At the r²SCAN+rVV10 level, the etch step (*O)SiF3 + H2O(g) → *OH + SiF3(OH)(g) (H2O breaking the last Si-O back bond; once the site has reacted with 1 HF) on fluorine-terminated (0001) surface of α-quartz SiO₂ (9.7 F atoms per nm²) (computational cell spanning 1.44 nm² in the surface plane) (remark: one edge is a state of the slab's back) shows an energy of the highest occupied state of the initial slab, referenced to vacuum of -9.24 eV, a pre-reaction lowest unoccupied energy level of the slab with respect to vacuum of -2.67 eV and an E_HOMO − E_vac of the slab (after the step, any gaseous product desorbed) of -8.91 eV. At the r²SCAN+rVV10 level, the reaction Si-H* + PCl3 → Si-PCl2* + HCl (ligand exchange on a hydrogen-ended surface) on H-saturated Si(100)-2×1 (two H per dimer, one on each Si) (calculated in a cell of 1.18 square nanometers) (remark: its k-points omit Γ, so the gap may be too wide) shows an energy of the slab's highest occupied state with respect to vacuum prior to reaction of -5.25 eV, a lowest unoccupied energy level of the starting slab with respect to vacuum of -3.56 eV and an energy of the slab's highest occupied state with respect to vacuum after reaction and desorption of any gaseous byproduct of -5.54 eV. According to r²SCAN+rVV10, the etch step (*Ge)GeH3 + H2O(g) → *GeH + GeH3(OH)(g) (H2O breaking the last Ge-Ge back bond) on Ge(111), with one H on each top Ge atom (1.25 nm² cell) (remark: its k-points omit Γ, so the gap may be too wide) has an energy of the highest occupied state of the initial slab, referenced to vacuum of -4.68 eV, a pre-reaction lowest unoccupied energy level of the slab with respect to vacuum of -3.19 eV and an E_HOMO − E_vac of the slab (after the step, any gaseous product desorbed) of -4.69 eV. According to r²SCAN+rVV10, the etch step (*N)SiF3 + COF2(g) → *N(COF) + SiF4(g) (COF2 breaking the last Si-N back bond; once the site has reacted with 2 HF; the site also has a dative bond) on (0001) face of beta-Si₃N₄ carrying 6.0 NH₂ and 6.0 NH groups per square nanometer (computational cell spanning 1.50 nm² in the surface plane) (remark: the reference surface relaxed to a lower form) has an energy of the highest occupied state of the initial slab, referenced to vacuum of -5.11 eV and a pre-reaction lowest unoccupied energy level of the slab with respect to vacuum of -0.93 eV.